First-principles data

Ag2Ca3Ga9 (Immm, #71) / Meep, on r2SCAN / contrast of the mask's dense lines 93.2 % / mask's difference in best focus between two pitches 14.8 nm
Ba2NiO4 (I4/mmm, #139) / Meep, on r2SCAN / contrast of the mask's dense lines 100 % / mask's difference in best focus between two pitches 14.9 nm
Sr9Pb3N2 (P-3m1) / Meep, on r2SCAN / contrast of the mask's dense lines 95.7 % / mask's difference in best focus between two pitches 15.0 nm
Al5NpRu6 (C2/m, #12) / Meep, on r2SCAN / contrast of the mask's dense lines 97.3 % / mask's difference in best focus between two pitches 5.5 nm
Sr4Ag3Zn (Pmm2) / Meep, on r2SCAN / contrast of the mask's dense lines 96.1 % / mask's difference in best focus between two pitches 12.8 nm
Fe7Ni (Im-3m, #229) / Meep, on r2SCAN / contrast of the mask's dense lines 94.2 % / mask's difference in best focus between two pitches 14.9 nm
GdLaO2 (R-3m, #166) / Meep, on r2SCAN / contrast of the mask's dense lines 99.9 % / mask's difference in best focus between two pitches 16.4 nm
Fe3Si (Fm-3m) / Meep, on r2SCAN / contrast of the mask's dense lines 98.1 % / mask's difference in best focus between two pitches 5.6 nm